DFT results

Calculations on the point defect Au_Al in D019 AlTi3 (1 in 6) with mBEEF yield a theoretical gap between filled and empty levels of 0.000 eV.